Within hybrid DFT (HSE06), an atomically thin sheet of Ga$_{8}$TeSe$_{3}$S$_{4}$ (remark: doubtful: it includes the strain energy of another functional's geometry) is found to have an energy of mixing from Ga2SeS and Ga2TeS as such sheets of -0.636 meV/atom.
Within DFT-PBE, a sheet of Ga6Te2SeS3 (remark: doubtful: the cell and its end members may not have kept one structure) is found to have an energy of mixing from Ga2SeS and Ga2TeS as such sheets of -2.745 meV/atom.
Within MS2, a sheet of Ga8Te3SeS4 (remark: doubtful: it includes the strain energy of another functional's geometry) is found to have an energy of mixing from Ga2SeS and Ga2TeS as such sheets of 1.026 meV/atom.